First-principles data

Crystal & Method & Formation energy with respect to the atom in crystalline silicon [eV] \\
\hline
H diffusion hop along the P_O–Si⁴⁺–(CH$_{2}$)_O path in a-SiO$_{2}$ (model E, around site 31, ∠Si–O–Si = 120° and 120°) & HSE06 (VASP, on relaxed structures, arrangements: 3) & -2.92 \\
Si hopping along Si⁰-C(for Si²⁺)-O at a Si(110)/SiO2 interface, model C (entry 52: Si-Si 2.36 Å, Si-O-Si 141°) at +1.0% strain & HSE06 & 3.19 \\
Si hopping along O-Si⁴⁺-O at a Si(110)/SiO2 interface, model C (around 1: Si-O-Si 123° and 144°) at +3.2% strain & HSE06 (CP2K, on a learned potential's structure) & 3.32 \\
O hopping along Si⁰-Si²⁺-O at a Si(001)/SiO2 interface, model B (entry 20: Si-Si 2.36 Å, Si-O-Si 142°) & HSE06 (VASP, on relaxed structures, hybrid on mesh: True, mesh: 3) & -1.20 \\